First-principles data

Within r2SCAN+U, LiRaFeF6 (P312) is found to have a basal-plane hole effective mass of 10 mₑ and a mh* along c of 9.8 mₑ.
C14H15Cl2HgN3 (P-1) was studied in r2SCAN+rVV10, where its hole eff. mass (19° from [1−11]) equals 2.5 mₑ, its hole effective mass at 2° from the b axis equals 5.4 mₑ and its hole eff. mass (9° from [10−1]) equals 35 mₑ.
Within r²SCAN, Ge2Li4MgS7 (Cc) is found to have a hole eff. mass (4° from [101]) of 0.70 mₑ, a hole mass 25° off the c-axis of 4.9 mₑ and an effective hole mass parallel to b of 6.6 mₑ.
CuNa2O12P4 (C2/c) was studied in r²SCAN, where its hole eff. mass (9° from [101]) equals 42 mₑ.